| Formula | Space group | Case | Theory | ΔE_sub [eV] |
|---|---|---|---|---|
| SnGe4SeTe4 | Cm, No. 8 | substitutional I on the Te site (site 4 of 4), 1/12 substitution | rVV10 | 0.19 |
| TaTi3Si4 (tantalum titanium silicide) | Pmmm, No. 47 | substitutional Mg on the Ti site (site 1 of 3), 1/12 substitution | PET-OMat-S (machine-learned potential) | 1.72 |